Simulation summary

| Compound | System | Functional | Remark | ETS − E(gas-phase reactant) [eV] |
|---|---|---|---|---|
| elementary step HCOOH* → CHOH* + O* on the Ru(10-15) surface precovered by 2.4 Me-amd nm⁻² | 1.69 nm² cell, Me-amd: N,N'-dimethylacetamidinate | r²SCAN+rVV10//rev-vdW-DF2 | the same calculation in rev-vdW-DF2 missed its lab check on clean surfaces' barriers; any barrier to entering the layer is left out | -0.39 |